Calculated properties

A ruthenium-on-copper substitution (site 2 of 3) in Cu2C3S3 (space group P-1) (25% Ru) was studied in r2SCAN, where its a-axis lattice constant equals 3.619 Å, its lattice parameter b equals 8.546 Å, its c equals 8.546 Å, its mean distance between the dopant and its 4 nearest neighbours equals 2.286 Å and its relative change in mean atomic volume equals -2.207 %. Within r2SCAN, a cobalt-on-nickel substitution (site 3 of 3) in LaY2Ni9 (space group C2/m) (1 in 27) is found to have an a-axis lattice constant of 8.629 Å, a lattice parameter b of 4.991 Å and a c of 8.557 Å. Within r2SCAN, a lithium-on-zinc substitution (site 3 of 5) in Ca2Zn7In (space group C222) (1 in 21) is found to have an a-axis lattice constant of 6.065 Å, a lattice parameter b of 6.060 Å, a c of 10.68 Å, a mean distance between the dopant and its 4 nearest neighbours of 2.753 Å and a relative change in mean atomic volume of 0.841 %. A lead-on-indium substitution (site 2 of 4) in AuInSn (space group Cm) (1 in 12) was studied in PBEsol, where its a-axis lattice constant equals 8.055 Å, its lattice parameter b equals 4.646 Å, its c equals 15.75 Å, its mean distance between the dopant and its 4 nearest neighbours equals 2.944 Å and its relative change in mean atomic volume equals 0.745 %. VTa2NbC4 (space group R3m) was studied in r2SCAN, where its a-axis lattice constant equals 3.118 Å and its c equals 30.30 Å. Fe5PtPd3Ni (space group P4mm) was studied in r2SCAN, where its a-axis lattice constant equals 2.688 Å, its c equals 18.37 Å, its mass density equals 10.66 g/cm^3, its average nearest-neighbor distance ⟨dNN⟩ equals 2.626 Å and its shortest interatomic distance equals 2.513 Å. O substituting for N (site 2 of 2) in Zr3Ti2TaN6 (space group C2/m) (1 in 18) was studied in r2SCAN, where its a-axis lattice constant equals 5.441 Å, its lattice parameter b equals 9.431 Å, its c equals 5.443 Å, its mean distance between the dopant and its 6 nearest neighbours equals 2.327 Å and its relative change in mean atomic volume equals 0.240 %. Within r2SCAN, a titanium-on-tantalum substitution in copper(II) tantalate (CuTa2O6) (space group P-1) (1 in 8) (remark: not the ground state) is found to have an a-axis lattice constant of 3.855 Å, a lattice parameter b of 5.129 Å, a c of 6.382 Å and a relative change in mean atomic volume of -1.641 %.